Calculated properties

According to GGA-PBE, In₂GaN₃ [Cm] has an elastic-constant Debye temperature TD of 429.9 K. According to rev-vdW-DF2, a sheet of Hf2TiS6 [C2/m] (2 layers) has a VBM depth below vacuum of 6.30 eV. At the r2SCAN meta-GGA level, a C substitutional on N (next to 3 Ga and 1 Sc) in Ga₂ScN₃ [P6₃mc] (1 in every 24 substituted) shows a substitutional energy of 3.40 eV. According to PBE+D3(BJ), Hf₂ZrTiS₈ [P2/m] has an alloy formation enthalpy from the P3̄m1 parent compounds HfZrS₄ and HfTiS₄ of 2.555 meV per atom. At the GGA-PBEsol level, the wurtzite MgTe(101̄0) surface (slab thickness = 7.9 Å) shows a nearest-neighbor distance averaged over all atoms of 2.720 Å, a film thickness measured between the outermost atomic centers of 5.853 Å and a minimum distance between any two atoms of 2.678 Å. According to GGA-PBEsol, the AlBN₂(112̄0) surface [P3m1] (slab thickness = 7.1 Å) has an EA of 2.58 eV. According to PET-MAD-S 1.6 (machine-learned potential), a neutral vacancy on the Ge sublattice (next to 4 Si) in Ge₃Si₂C [Imm2] (30-atom simulation cell, with respect to the elemental phases) has a formation enthalpy of 1.75 eV. At the GGA-PBEsol level, Ti₂RuCN₂ [Imm2] (remark: doubtful: it relaxed to a cell whose proportions differ from the given one's by over 8%) shows a calculated electronic band gap of 0.00 eV.